DFT results

Compound & Symmetry & Case & Method & Remark & Result \\
\hline
Nb$_{3}$CrAl$_{2}$C$_{2}$ & P3m1 & - & vdW-DF & - & average DOS within approximately ±0.2 eV of the Fermi level 0.439 states/eV per atom \\
CsInSe2 & C2/c & - & r2SCAN & - & polycrystalline shear wave velocity 1.117 km/s; Debye characteristic temperature from elastic data 110.0 K \\
C$_{6}$H$_{8}$N$_{10}$O$_{10}$ & P-1 & - & r²SCAN+D3(BJ) & doubtful: the cell isn't fully relaxed & harmonic mean of the directional hole effective masses 2.676 m_e \\
HfZr$_{5}$GaSb$_{2}$ & Amm2 & (001) biaxial strain, ε = -2% & PBEsol & - & volume per atom 20.7 A^3/atom \\